Calculated properties

formula, symmetry, system, functional, remark, result, observed
YAu4Cu2, I4/mmm, -, PBEsol, -, cell volume per atom 17 Å³ per atom, -
In3TiCu2O6, C2/m, -, WC, doubtful, spin polarization near EF 13.18 %; maximum local spin moment 0.475 μ_B, -
Na2AlCoO4, P2/m, -, r2SCAN, -, average electron effective mass 1.08 m_e, -
C22H15F2O6P, P1, -, rVV10, -, ρ_calc 1.478 g/cm^3; average nearest-neighbour interatomic distance 1.184 Å; lattice parameter a 7.717 Å; b-axis length 7.942 Å; length of lattice vector c 9.353 Å; mean radius of the first coordination shell around the fluorine site 1.395 Å, -
Ni2Cu4Al, R3m, "-2.4% biaxial strain in the (0001) plane, other dimensions held", EAM (force field), -, "strain energy 12.26 meV atom⁻¹; average in-plane normal stress (+ tensile, − compressive) -7.512 GPa", -
CoNi12Ga3, P4/mmm, -, r2SCAN, -, electronic DOS in a window of about ±0.4 eV centered on the Fermi energy 0.703 states/eV per atom; spin polarization near EF -56.05 %; maximum local spin moment 2.058 μ_B, -
Nb2V2B3, C2/m, in the unit cell of Nb2V2C3, SCAN+rVV10, -, electronic DOS in a window of about ±0.2 eV centered on the Fermi energy 0.364 states/eV per atom, -
ordered Hf0.5Ti2.5C2, P3m1, at a pressure of 8 GPa, GFN1-xTB (tight binding), -, cell volume per atom 12 Å³ per atom, -
Nb3TiC2Ge2, P3m1, -, HSE06, -, electronic DOS in a window of about ±0.2 eV centered on the Fermi energy 0.387 states/eV per atom; arithmetic mean of the Voigt and Reuss shear moduli 98.65 GPa; Hill Young's modulus EH 253.9 GPa; elastic constant C11 284.1 GPa; elastic constant C12 145.1 GPa; elastic constant C13 155.3 GPa, -
USb2, P4/nmm, -, HSE06, not the ground state, electronic DOS in a window of about ±0.2 eV centered on the Fermi energy 0.299 states/eV per atom; spin polarization near EF 6.32 %; maximum local spin moment 2.041 μ_B, "ordered moment = 1.9 μB (ZrSiS type, for U)"
Sc4Se, Cmce, -, PBEsol, -, formation enthalpy -0.5 eV/atom, -
Pt3Ni3Cd2, Pmmm, -, r2SCAN, -, bulk modulus 181 GPa, -
AsGaO3, P4mm, -, MS2, -, computed band gap 0.8 eV, -
antifluorite Mg2C, -, under biaxial strain of -2.25% in the (001) plane, TASK, -, harmonic average of the effective mass of holes over crystal directions 0.709 m_e, -
W2Ir3Co3, P-6m2, +1.5% biaxial strain in the (11-20) plane, PBEsol, -, "electronic DOS in a window of about ±0.2 eV centered on the Fermi energy 0.729 states/eV per atom; spin polarization near EF 12.24 %; maximum local spin moment 0.616 μ_B; strain energy 11.65 meV atom⁻¹; average in-plane normal stress (+ tensile, − compressive) 9.514 GPa", -
ordered InAs0.875Sb0.125, R3, -, r2SCAN, -, cell volume per atom 27 Å³ per atom, -